- short-circuited W(110)/wurtzite Al0.67Sc0.33N(0001)/W(110) capacitor, 8 cation planes thick, ordered alloy with zigzag chains of the rarer cation, bcc W strained to fit the film, abrupt single-domain model, polarized from bottom to top, with one N moved from the film's outermost layer into the electrode at the bottom interface, one per 83 Å², neutral cell, planes counted from the interface that the polarization points away from: r2SCAN+rVV10 (remark: not checked against measurements) DOS(E_F) of cation plane 1 0.046 per eV per cation, DOS(E_F) of cation plane 2 0.0052 per eV per cation, DOS(E_F) of cation plane 3 0.00049 per eV per cation, DOS(E_F) of cation plane 4 7.9e-05 per eV per cation, DOS(E_F) of cation plane 5 0.00022 per eV per cation, DOS(E_F) of cation plane 6 0.0012 per eV per cation
- short-circuited Ru(0001)/wurtzite Al0.67Sc0.33N(0001)/Ru(0001) capacitor, 8 cation planes thick, ordered alloy with zigzag chains of the rarer cation, hcp Ru strained to fit the film, abrupt single-domain model, with 1 N added for each outermost cation at its top interface, polarized away from the top interface, planes counted from the interface that the polarization points away from: r2SCAN+rVV10 (remark: not checked against measurements) DOS(E_F) of cation plane 1 0.020 per eV per cation, DOS(E_F) of cation plane 2 0.0038 per eV per cation, DOS(E_F) of cation plane 3 0.00051 per eV per cation, DOS(E_F) of cation plane 4 0.00020 per eV per cation, DOS(E_F) of cation plane 5 0.00048 per eV per cation, DOS(E_F) of cation plane 6 0.0018 per eV per cation
- RhAl(001)/PbZr0.5Ti0.5O3(001)/RhAl(001) capacitor (P4mm film, Rh-terminated electrodes) under short-circuit boundary conditions, 17 cation planes thick, ending in (Zr,Ti)O2, ordered alloy, CsCl-type RhAl strained to fit the film, abrupt single-domain model, planes counted from the interface that the polarization points away from: r2SCAN+rVV10 (remark: not checked against measurements; the electrode is strained by up to 5.2%) DOS(E_F) of cation plane 1 0.039 per eV per cation, DOS(E_F) of cation plane 2 0.0031 per eV per cation, DOS(E_F) of cation plane 3 0.0014 per eV per cation, DOS(E_F) of cation plane 4 8.8e-05 per eV per cation, DOS(E_F) of cation plane 5 3.9e-05 per eV per cation, DOS(E_F) of cation plane 6 3e-06 per eV per cation
- ferroelectric Pca2_1 Hf0.5Zr0.5O2(001) film sandwiched between Mo(110) electrodes under short-circuit conditions, 8 cation planes thick, ordered alloy, bcc Mo strained to fit the film, abrupt single-domain model, polarization counted from cubic fluorite, polarized from bottom to top, with one O vacancy between cation planes 7 and 8 from the bottom, on a site that is threefold in the bulk, one per 79 Å², neutral cell, planes counted from the interface that the polarization points away from: r2SCAN+rVV10 (remark: not checked against measurements) DOS(E_F) of cation plane 1 0.096 per eV per cation, DOS(E_F) of cation plane 2 0.0059 per eV per cation, DOS(E_F) of cation plane 3 0.00032 per eV per cation, DOS(E_F) of cation plane 4 4.2e-05 per eV per cation, DOS(E_F) of cation plane 5 0.00026 per eV per cation, DOS(E_F) of cation plane 6 0.0056 per eV per cation